Computed values

Formula	Space group	System	Functional	Remark	Result
Hf3O (hafnium oxide)	#167	-	r²SCAN	-	electronic DOS in a window of about ±0.4 eV centered on the Fermi energy 0.390 states/eV per atom
Nb-Ru-Ni-Al compound NbRuNiAl	#119	neutral Al antisite on the Ni site, 32-atom supercell, elemental reference states	HSE06	doubtful: it includes the strain energy of another functional's geometry	formation energy E_f 0.38 eV